Computed values

## Au1 Ba2 In7 (space group P4mm, #99)
r2SCAN results
average Bader volume per Ba atom: 29.4 Å^3
average Bader volume per Au atom: 30.5 Å^3
average Bader volume per In atom: 28.7 Å^3

## Bi1 Ge1 Te3 (space group C2/m, #12)
r2SCAN+rVV10 results
average Bader volume per Bi atom: 26.7 Å^3
average Bader volume per Ge atom: 21.5 Å^3
average Bader volume per Te atom: 37.5 Å^3

## As1 Bi25 O39 (space group P1, #1)
r2SCAN results
average Bader volume per Bi atom: 20.7 Å^3
average Bader volume per As atom: 7.6 Å^3
average Bader volume per O atom: 14.4 Å^3

## Al2 Pd9 Ta1 (space group P4/mmm, #123)
r2SCAN results
average Bader volume per Ta atom: 12.6 Å^3
average Bader volume per Pd atom: 16.5 Å^3
average Bader volume per Al atom: 7.8 Å^3

## Au2 La4 O1 (space group Cmce, #64)
r2SCAN results
average Bader volume per La atom: 24.9 Å^3
average Bader volume per Au atom: 38.8 Å^3
average Bader volume per O atom: 13.4 Å^3

## B1 K1 O6 Si2 (space group P2$_{1}$2$_{1}$2$_{1}$, #19)
r2SCAN results
average Bader volume per K atom: 19.3 Å^3
average Bader volume per Si atom: 2.7 Å^3
average Bader volume per B atom: 1.1 Å^3
average Bader volume per O atom: 16.0 Å^3

## Tutton salt Tl$_{2}$Co(SeO$_{4}$)$_{2}$·6H$_{2}$O
r2SCAN+U results
average Bader volume per Tl atom: 31.4 Å^3
average Bader volume per Co atom: 9.4 Å^3
average Bader volume per H atom: 1.7 Å^3
average Bader volume per Se atom: 8.7 Å^3
average Bader volume per O atom: 17.4 Å^3

## C13H19NO6 (space group P21)
r2SCAN+rVV10 results
average Bader volume per C atom: 8.0 Å^3
average Bader volume per H atom: 6.4 Å^3
average Bader volume per O atom: 15.7 Å^3
average Bader volume per N atom: 10.4 Å^3

## C$_{13}$H$_{8}$N$_{2}$O$_{5}$ (space group P$\bar{1}$, #2)
r2SCAN+rVV10 results
average Bader volume per C atom: 10.2 Å^3
average Bader volume per H atom: 5.7 Å^3
average Bader volume per O atom: 16.4 Å^3
average Bader volume per N atom: 6.9 Å^3

## C2 S1 Sb1 V4 (space group P$\bar{6}$m2, #187)
r2SCAN results
average Bader volume per V atom: 8.9 Å^3
average Bader volume per C atom: 11.5 Å^3
average Bader volume per Sb atom: 23.4 Å^3
average Bader volume per S atom: 17.3 Å^3

## Rb3BiPu2O9 (space group C2)
r2SCAN+U results
average Bader volume per Rb atom: 23.5 Å^3
average Bader volume per Bi atom: 18.8 Å^3
average Bader volume per Pu atom: 14.2 Å^3
average Bader volume per O atom: 15.2 Å^3

## Ti5TaCo4 (space group P4/mmm)
r2SCAN results
average Bader volume per Ti atom: 10.3 Å^3
average Bader volume per Ta atom: 22.7 Å^3
average Bader volume per Co atom: 17.0 Å^3

## C10H8BrN3O2 (space group P-1)
r2SCAN+rVV10 results
average Bader volume per C atom: 9.9 Å^3
average Bader volume per H atom: 6.5 Å^3
average Bader volume per O atom: 16.6 Å^3
average Bader volume per N atom: 10.7 Å^3
average Bader volume per Br atom: 29.2 Å^3

## Na3LaU2Te6 (space group C2/m)
r2SCAN+rVV10 results
average Bader volume per Na atom: 10.2 Å^3
average Bader volume per La atom: 23.6 Å^3
average Bader volume per U atom: 24.6 Å^3
average Bader volume per Te atom: 49.5 Å^3

## In1 Pd1 Pt2 (space group P4/mmm, #123)
r2SCAN results
average Bader volume per Pt atom: 17.9 Å^3
average Bader volume per Pd atom: 15.3 Å^3
average Bader volume per In atom: 13.3 Å^3

## ScPtGaSi (space group Cmc21)
r2SCAN results
average Bader volume per Sc atom: 11.0 Å^3
average Bader volume per Pt atom: 23.3 Å^3
average Bader volume per Ga atom: 15.1 Å^3
average Bader volume per Si atom: 15.2 Å^3